According to LDA, La2Ni2Au (space group Cmmm) has a DOS near EF (about ±0.2 eV) of 0.798 states/eV per atom. According to r2SCAN+rVV10, the (100) facet of Mo4Nb (space group I4/m, tetragonal) (10.6 Å film) has a DOS near EF (about ±0.2 eV) of 0.863 states/eV per atom. At the HSE06 level, InPd6Sb (space group I4/mmm, tetragonal) shows a V/N of 16.3 Å3/atom. At the HSE06 level, a film with its surfaces parallel to the (100) planes of Rh7V3 (about 13 Å thick ({110} on the underlying cubic axes), with Pt for the outermost Rh) shows a calculated Eg of 0.00 eV.